At the HSE06 ΔSCF on r2SCAN geometries level, the Hf-vacancy pair (Hf$_{Si}$–V$_{N}$) in β-silicon nitride (charge +3, on the N site with 3 Si at 1.73 Å, atom: Si with 3 N at 1.67 to 1.70 Å, 2.7 Å from the defect) (remark: such values missed their lab check; the frozen core may make Si's shifts 10 to 20% too large) shows a core-level Si 2p binding-energy shift (relative to the perfect crystal) of 2.37 eV. According to r2SCAN+rVV10//rev-vdW-DF2, H2O adsorbed on Ir(211) precovered with 1.6 (Cp) per nm² (1.82 nm² cell) (remark: the same calculation in rev-vdW-DF2 missed its lab check on clean surfaces) has an adsorption energy (negative if bound) of -0.80 eV. According to HSE06 hybrid DFT, a near-interface V_In in a pseudomorphic In$_{0.5}$Ga$_{0.5}$As/InP(001) heterostructure (at a depth of 0.8 Å in the InP from interface 1, with 2 As + 2 P as nearest neighbors) (remark: one site in one model; the defect moves or rebonds away from this site; not converged with the cell's size; a broken-symmetry spin state; this method missed its lab check) has an effective correlation energy U (charge 0) of -0.22 eV. At the transition-state theory on RPBE level, the isolated Rh adatom on Ni(111) at an A step (square microfacet) (remark: the same calculation in r2SCAN+rVV10 missed its lab check on barriers; only a scale, as the barrier is under 3 kT) shows a rate per path of hopping on the terrace (25 °C) of 4.3e+11 s⁻¹, a rate per path of hopping on the terrace (100 °C) of 5.8e+11 s⁻¹, a rate per path of hopping on the terrace (250 °C) of 8.1e+11 s⁻¹ and a rate per path of hopping on the terrace (400 °C) of 9.8e+11 s⁻¹. At the transition-state theory on RPBE with PBEsol's prefactor level, a lone Au ad-atom on Rh(111) (remark: the same calculation in r2SCAN+rVV10 missed its lab check on barriers) shows a rate per path of hopping in the easiest direction (25 °C) of 1.7e+10 s⁻¹ and a rate per path of hopping in the easiest direction (100 °C) of 4e+10 s⁻¹. At the ωB97X-D3(BJ) level, gaseous Cr(CO)4(SMe2) (name: tetracarbonyl(dimethyl sulfide)chromium) shows a shortest Cr-C distance (center to ligand) of 1.826 Å, a longest Cr-C distance (center to ligand) of 1.896 Å, a Cr-S distance of 2.333 Å, a smallest C-Cr-C angle of 88 degrees, a largest C-Cr-C angle of 174 degrees and a smallest C-Cr-S angle of 93 degrees. According to RPBE//rev-vdW-DF2, PtCl2(CO)2 adsorbed on Si-terminated PtSi(011) (axes b < a < c) precovered with 3.8 CH3 per nm² (1.58 nm² cell) (remark: the same calculation in rev-vdW-DF2 missed its lab check on clean surfaces; the layer rearranges into a higher form than its reference, and a lower one may exist; an adsorbed state may be short-lived; it may split as it lands; a pose with a barely broken bond is lower) has a change in adsorption energy from the clean surface (positive if weaker) of 1.71 eV. At the transition-state theory on HSE06-D3(BJ)//r2SCAN+rVV10 level, the etch step (*O)2SiF2 + HF(g) + NH3(g) → (*O)SiF3 + *OH + NH3(g) (HF breaking the Si-O back bond, with NH3 as the proton's relay; once the site has reacted with 1 HF) on amorphous SiO2 with 1.4 free OH per nm² (at the Si that starts bonded to F at 1.58, F at 1.58, O at 1.59 and O at 1.61 Å, whose 1.59 Å bond breaks, 1.45 nm² cell) (remark: r2SCAN+rVV10 missed its lab check on barriers; a barrierless path may exist; one patch of a glass that a learned potential made; one site of one small amorphous model; other bonds change too; the products lie above the transition state; the saddle may be that of another motion; the surface is metastable, as it has a lower form) shows a log10 of the rate constant of crossing the barrier in s⁻¹ (from an intermediate, 25 °C) of 2.9, a log10 of the rate constant of crossing the barrier in s⁻¹ (from an intermediate, 250 °C) of 7.8 and a log10 of the rate constant of crossing the barrier in s⁻¹ (from an intermediate, 600 °C) of 10.5. At the G0W0@ωB97X-D3(BJ)//ωB97X-D3(BJ) level, gaseous CuH(dmap) (name: (1-dimethylamino-2-propoxo)hydridocopper) (remark: not checked against measurements) shows a binding energy of occupied level 13 (counted from the highest, with levels of like energy grouped) of 12.3 eV, a binding energy of occupied level 14 (counted from the highest, with levels of like energy grouped) of 12.3 eV, a binding energy of occupied level 15 (counted from the highest, with levels of like energy grouped) of 12.5 eV, a binding energy of occupied level 16 (counted from the highest, with levels of like energy grouped) of 12.6 eV, a binding energy of occupied level 17 (counted from the highest, with levels of like energy grouped) of 12.6 eV and a binding energy of occupied level 18 (counted from the highest, with levels of like energy grouped) of 12.8 eV. According to PBEsol ΔSCF on HSE06 geometries, an O atom (bonded to 2 Si at 1.65 Å with an angle of 134°; 1.5 Å from the defect's centre; 0.9 Å into the amorphous SiO2 from the interface at the Si face (0001) of 4H-SiC) at an O vacancy with added H (charge 0; spin moment 1 μB; 1.6 Å into the amorphous SiO2 from the interface at the Si face (0001) of 4H-SiC) in a stack of nitrided SiO$_{2}$ layer on the basal faces of 4H-SiC (remark: atoms' shifts narrowly missed their lab check; one small model of the interface; the mean of any spin-split line; a lower structure may be missing) has a core-level O 1s binding-energy shift (relative to the same atom without the defect) of -0.08 eV. According to LAK on r2SCAN geometries, an O atom (bonded to 3 In; 3.31 Å from the defect) at an O vacancy holding one H (charge -1; as H on metal; the missing O was bonded to 3 Ga; nearest metals Ga at 1.5 Å, Ga at 2.1 Å, Ga at 2.4 Å, Ga at 3.7 Å and Ga at 3.8 Å) in amorphous 1:4:1 indium-gallium-zinc oxide (remark: such values missed their lab check; a learned potential made the glass; metals trap two of the electrons, and in HSE06 such forms are almost never as stable as charge +1) has a quadrupole coupling C_Q of ¹⁷O of 4.54 MHz. According to r2SCAN meta-GGA, Bi_Ta in a-Ta$_{4}$N$_{5}$ (sample mean, one value per site) (remark: a learned potential made the glass) has a Bader charge of Bi of 0.80 e, a Bader volume of Bi of 21.4 Å³, a magnetic moment of Bi of 0 μB and a distance from Bi to its nearest atom of 2.31 Å.